Crystal; System; Method; Remark; Result
bare Cu(111); P atom (bonded to 4 O) of intact adsorbed PO(OMe)3, coverage 1.14 per nm²; r2SCAN ΔSCF on r2SCAN+rVV10 geometries; "its lab check passed, but had no case like this; the hole is probably overscreened in this small cell"; core-level P 2p3/2 binding energy (from the Fermi level, calibrated to one measured line) 134.86 eV
a-SiO2 (4.1 F/nm²); P atom (bonded to 3 O and C) of intact adsorbed BuPO3H2, 0.69 nm⁻² coverage; PBEsol ΔSCF on r2SCAN+rVV10 geometries; "its lab check passed, but had no case like this; one small patch, and a learned potential made the glass; the surface is metastable, as it has a lower form"; core-level P 2p3/2 binding energy (from the vacuum level of the adsorbate-free surface, calibrated to one measured line) 140.56 eV
SiO2 on Si(001); "added P atom (bonded to 4 Si at 2.33 to 2.36 Å; 3.7 Å into the Si from the interface) at P on Si's site with added H (charge +2; 2.7 Å into the Si from the interface) in a stack"; r2SCAN ΔSCF on HSE06 geometries; "atoms' shifts narrowly missed their lab check; one small model of the interface"; core-level P 2p3/2 binding energy (from the valence band maximum of Si, calibrated to one measured line) 130.62 eV
bare (0001)-oriented cobalt surface; P atom (bonded to 3 Co of the surface) of reacted PCl3 (split into P (on Co) and 3 × Cl (on Co)), 1.19 nm⁻² coverage; PBEsol ΔSCF on r2SCAN+rVV10 geometries; "its lab check passed, but had no case like this; other products may be lower"; core-level P 2p3/2 binding energy (from the Fermi level, calibrated to one measured line) 128.19 eV
SiO2/Ge(001) stack; "added P atom (bonded to 1 O at 1.61 Å and 2 Ge at 2.39 to 2.40 Å; 0.6 Å into the Ge from the interface) at a Ge dangling bond (backed by two Ge and one O) with P in place of the Ge (charge 0; 0.6 Å into the Ge from the interface) in a stack"; HSE06 ΔSCF; "atoms' shifts narrowly missed their lab check; one small model of the interface"; core-level P 2p3/2 binding energy (from the valence band maximum of Ge, calibrated to one measured line) 130.04 eV